DFT results

With detailed balance with unit sticking on r2SCAN+rVV10//rev-vdW-DF2, we obtain for CH3CH2CHCH2 adsorbed on the Ir(111) surface (remark: the same calculation in rev-vdW-DF2 missed its lab check on binding energies) a log10(kd/s⁻¹) for desorption at 200 °C of 0.5, a log10(kd/s⁻¹) for desorption at 300 °C of 3.5 and a log10(kd/s⁻¹) for desorption at 400 °C of 5.6. With detailed balance with unit sticking on RPBE//rev-vdW-DF2, we obtain for NH3 adsorbed on the Mo(110) surface (remark: the same calculation in rev-vdW-DF2 missed its lab check on binding energies) a log10(kd/s⁻¹) for desorption at 200 °C of 9.1, a log10(kd/s⁻¹) for desorption at 300 °C of 10.2 and a log10(kd/s⁻¹) for desorption at 400 °C of 10.8. With detailed balance with unit sticking on rev-vdW-DF2, we obtain for atomic Br adsorbed on Si/Ti-terminated C54-TiSi2(131) (axes a < b < c) (remark: this method missed its lab check on binding energies) a log10(kd/s⁻¹) for desorption at 200 °C of -25.9, a log10(kd/s⁻¹) for desorption at 300 °C of -19.0 and a log10(kd/s⁻¹) for desorption at 400 °C of -14.1. With detailed balance with unit sticking on RPBE//rev-vdW-DF2, we obtain for CH3NH2 adsorbed on the Ru(10-11) surface (remark: the same calculation in rev-vdW-DF2 missed its lab check on binding energies) a log10(kd/s⁻¹) for desorption at 200 °C of 9.5, a log10(kd/s⁻¹) for desorption at 300 °C of 10.6 and a log10(kd/s⁻¹) for desorption at 400 °C of 11.4. Calculations on Ni(PF3)4 adsorbed at the Ni-terminated (100) face of δ-Ni2Si, with axes b < a < c with detailed balance with unit sticking on rev-vdW-DF2 (remark: this method missed its lab check on binding energies; some starts fell apart, so it may be short-lived) yield a log10(kd/s⁻¹) for desorption at 200 °C of 12.4, a log10(kd/s⁻¹) for desorption at 300 °C of 13.3 and a log10(kd/s⁻¹) for desorption at 400 °C of 13.8. Calculations on HI adspecies on the Si termination of tetragonal MoSi2(112) with detailed balance with unit sticking on optB88-vdW//rev-vdW-DF2 (remark: the same calculation in rev-vdW-DF2 missed its lab check on binding energies; some starts fell apart, so it may be short-lived) yield a log10(kd/s⁻¹) for desorption at 200 °C of 11.0, a log10(kd/s⁻¹) for desorption at 300 °C of 11.6 and a log10(kd/s⁻¹) for desorption at 400 °C of 11.9. Calculations on c-C(CH2)CHCHCHCH/Rh(211) with detailed balance with unit sticking on r2SCAN+rVV10//rev-vdW-DF2 (remark: the same calculation in rev-vdW-DF2 missed its lab check on binding energies; the slab's lower magnetic state isn't used) yield a log10(kd/s⁻¹) for desorption at 200 °C of -25.9, a log10(kd/s⁻¹) for desorption at 300 °C of -18.2 and a log10(kd/s⁻¹) for desorption at 400 °C of -12.8. Calculations on the HF adsorbate on the Al/Rh-terminated RhAl(110) facet with detailed balance with unit sticking on optB88-vdW//rev-vdW-DF2 (remark: the same calculation in rev-vdW-DF2 missed its lab check on binding energies) yield a log10(kd/s⁻¹) for desorption at 200 °C of 11.2, a log10(kd/s⁻¹) for desorption at 300 °C of 11.5 and a log10(kd/s⁻¹) for desorption at 400 °C of 11.8. With detailed balance with unit sticking on r2SCAN+rVV10//rev-vdW-DF2, we obtain for C2H6 adsorbed on W(110) (remark: the same calculation in rev-vdW-DF2 missed its lab check on binding energies) a log10(kd/s⁻¹) for desorption at 200 °C of 11.0, a log10(kd/s⁻¹) for desorption at 300 °C of 11.5 and a log10(kd/s⁻¹) for desorption at 400 °C of 11.8. Calculations on the CH3NH2 adsorbate on the Co/Si-terminated CoSi(100) facet with detailed balance with unit sticking on optB88-vdW//rev-vdW-DF2 (remark: the same calculation in rev-vdW-DF2 missed its lab check on binding energies) yield a log10(kd/s⁻¹) for desorption at 200 °C of 2.4, a log10(kd/s⁻¹) for desorption at 300 °C of 4.9 and a log10(kd/s⁻¹) for desorption at 400 °C of 6.6. Calculations on AlF on the γ-TiAl(110) surface terminated by Al with detailed balance with unit sticking on r2SCAN+rVV10//rev-vdW-DF2 (remark: the same calculation in rev-vdW-DF2 missed its lab check on binding energies; the slab's lower magnetic state isn't used) yield a log10(kd/s⁻¹) for desorption at 200 °C of -11.6, a log10(kd/s⁻¹) for desorption at 300 °C of -6.9 and a log10(kd/s⁻¹) for desorption at 400 °C of -3.7. With detailed balance with unit sticking on optB88-vdW//rev-vdW-DF2, we obtain for AlHBr2/Al3Ta(110) (Al-terminated) (remark: the same calculation in rev-vdW-DF2 missed its lab check on binding energies) a log10(kd/s⁻¹) for desorption at 200 °C of -6.3, a log10(kd/s⁻¹) for desorption at 300 °C of -2.3 and a log10(kd/s⁻¹) for desorption at 400 °C of 0.6. Calculations on CH3CH(CH3)NCHCH3/CoSi2(111) (Si-terminated) with detailed balance with unit sticking on optB88-vdW//rev-vdW-DF2 (remark: the same calculation in rev-vdW-DF2 missed its lab check on binding energies) yield a log10(kd/s⁻¹) for desorption at 200 °C of 6.5, a log10(kd/s⁻¹) for desorption at 300 °C of 8.7 and a log10(kd/s⁻¹) for desorption at 400 °C of 10.2. Calculations on CH3CHCHN(CH3)CH3 adsorbed on Ni/Si-terminated NiSi(111) with detailed balance with unit sticking on r2SCAN+rVV10//rev-vdW-DF2 (remark: the same calculation in rev-vdW-DF2 missed its lab check on binding energies) yield a log10(kd/s⁻¹) for desorption at 200 °C of -4.5, a log10(kd/s⁻¹) for desorption at 300 °C of -0.2 and a log10(kd/s⁻¹) for desorption at 400 °C of 2.7. Calculations on the cyclic fragment cyclo[CH2CH2CH2CH2CH2CH2CH2CH2] on the Si-terminated IrSi(011) slab (cell axes b < a < c) with detailed balance with unit sticking on rev-vdW-DF2 (remark: this method missed its lab check on binding energies) yield a log10(kd/s⁻¹) for desorption at 200 °C of 10.0, a log10(kd/s⁻¹) for desorption at 300 °C of 11.1 and a log10(kd/s⁻¹) for desorption at 400 °C of 11.8.